Computed values

With scalar-relativistic LDA, we obtain for the isolated neutral Na–Sb diatomic system (lowest-energy state found, with respect to the isolated atoms) (remark: not checked against measurements) an interaction energy at a separation of 0.5 Å of 1074.1 eV, an interaction energy at a separation of 0.6 Å of 615.7 eV, an interaction energy at a separation of 0.7 Å of 379.6 eV, an interaction energy at a separation of 0.8 Å of 242.7 eV, an interaction energy at a separation of 0.9 Å of 152.2 eV and an interaction energy at a separation of 1 Å of 95.42 eV.
With PBE0-D3(BJ)//ωB97X-D3(BJ), we obtain for the gas-phase reaction e + Cu(PH3) → Cu⁺ + PH3 + 2e (remark: not checked against measurements) a thermochemical threshold at 0 K of 8.48 eV.
Calculations on cyclo[C(CH2)CHCHCHCH]* → cyclo[C(CH)CHCHCHCH]* + H* on Rh(111) with optB88-vdW//rev-vdW-DF2 (remark: the same calculation in rev-vdW-DF2 missed its lab check) yield a barrier height from the adsorbed reactant to the transition state of 1.08 eV and an ETS − E(gas-phase reactant) of -2.45 eV.
With ωB97M-V/SMD//B3LYP-D4 with 12 explicit outer waters, we obtain for the aqueous equilibrium [Ce(H2O)9]⁴⁺ + Cl⁻ ⇌ [CeCl(H2O)7]³⁺ + 2 H2O (remark: this method missed its lab check; the method's mean absolute error on like measurements is 1.8 log units) a log10 of the complex formation constant at 25 °C of -1.1 and a ΔG°_rxn(25 °C) of 6.1 kJ/mol.
With r2SCAN+rVV10, we obtain for the reaction HfCpCl3 → Hf(C5H5)Cl2* + Cl* (HfCpCl3 = trichloro(cyclopentadienyl)hafnium) at a full inhibitor layer of acetylacetone (enol) (bound by Hacac → C5H7O2* + ½ H2; 2.7 per nm²) on bare Cu(111) (1.48 nm² cell) (remark: not checked against measurements; the inhibitors move aside, over an unknown barrier) an E(adsorbed products) − E(separated reactants) of -0.51 eV.
With r2SCAN on r2SCAN+rVV10 geometries, we obtain for the reaction Nb-O + H2O → Nb-OH + H-O of one molecule with one Nb-O bond in Nb2O5 (amorphous) (for one representative 1.91 Å Nb–O bond, attacked Nb coordinated by 5 O, leaving O by 2 Nb, Nb–O–Nb angle 151°) (remark: barely checked against measurements; a learned potential made the glass; other bonds change too; probably about 0.2 eV too low, to judge by coupled cluster on molecules; the search is unsure in glasses with a metal; includes the molecule's move from another atom, where it may react more easily; the attacked bond doesn't fully break) an energy barrier relative to the most stable pre-reaction complex at the bond of 1.47 eV.
Calculations on a single Al_Si defect 4.5 Å beneath the Si-terminated CoSi2(111) surface with BEEF-vdW on rescaled rev-vdW-DF2 geometries (remark: the same calculation in rev-vdW-DF2 missed its lab check on pure metals; the thin clean slab is slightly more stable with its upper planes slid) yield an Al-for-Si substitution energy vs. solid aluminum and silicon of 0.11 eV and a segregation energy ΔE_seg referenced to a like site 6.1 Å beneath the surface (negative values favour this site) of 0.01 eV.
With rev-vdW-DF2, we obtain for CH on the (111) surface of molybdenum a nearest surface Mo distance from adsorbate C of 2.11 Å and a C–H bond distance in the adsorbate of 1.11 Å.
Calculations on interstitial hydrogen in amorphous indium gallium oxide (In:Ga = 3:1) (S3 (180-atom structural model)) with r2SCAN (remark: a learned potential made the glass; not checked against measurements; the RPA puts such levels lower in energy) yield a conduction band minimum minus the (+1/-1) transition level from the lowest formation energy over sites in each charge state (only the hydride included for -1) of -1.42 eV.
With a collision-limit estimate on ωB97M(2)//PBE0-D3(BJ) with Lindemann falloff, we obtain for the gas-phase reaction Al(C2H5)F2 → Al(C2H5)F + F (remark: not checked against measurements) an upper bound on the rate constant as log10(k/s⁻¹), 300 °C, 100 Pa N2 of -42.4.
Calculations on HfN adsorbed on Hf/N-terminated HfN(100) with optB88-vdW//rev-vdW-DF2 (remark: the same calculation in rev-vdW-DF2 missed its lab check; the program warned about an electronic state) yield an energy of formation from Hf(s), NH3(g) and H2(g) of 0.16 eV.
Calculations on a Si atom (in C3H9Si; bonded to 3 C, and to O of the surface) of the adsorbed product of the step O-H* + SiMe3(NMe2) → O-SiMe3* + HNMe2 on dried amorphous SiO2 substrate with exposed, strained silicon sites and 1.4 × 10¹⁴ free OH groups per cm² (coverage 0.69 × 10¹⁴ cm⁻²) with HSE06 ΔSCF on r2SCAN+rVV10 geometries (remark: its lab check passed, but had no case like this; one small patch, and a learned potential made the glass; the surface is metastable, as it has a lower form; the product may have lower forms) yield a Si 2p3/2 binding energy (referenced to the vacuum level of the adsorbate-free surface, calibrated to one measured line) of 106.36 eV and a Si 2p3/2 core-level shift with respect to the substrate line of -2.49 eV.